DFT results

single Cu atom adsorbed on a pseudomorphic Al bilayer on Ru(0001)
functional: r2SCAN+rVV10
remark: not checked against measurements; the adatom is metastable, as it's lower once it enters or rearranges the surface; the added element's arrangement is assumed
adatom migration barrier for hopping in the most favourable direction: 0.018 eV
adatom–substrate atom exchange barrier: 0.000 eV

Cu adatom on a pseudomorphic monolayer of Ir on Cu(111)
functional: r2SCAN+rVV10
remark: not checked against measurements; a lower route may have been missed; probably depends on the cell's size; the program warned about an electronic state; the added element's arrangement is assumed
adatom migration barrier for hopping in the most favourable direction: 0.335 eV

Mo adatom (single) on Mo(110), top layer Mo_3Ru in composition
functional: r2SCAN+rVV10
remark: not checked against measurements; the added element's arrangement is assumed
adatom migration barrier for hopping in the most favourable direction: 0.918 eV

a single Mo adatom on W(110) with Ru in a quarter of its top layer
functional: DFT-PBEsol
remark: not checked against measurements; the added element's arrangement is assumed
adatom migration barrier for hopping in the most favourable direction: 1.064 eV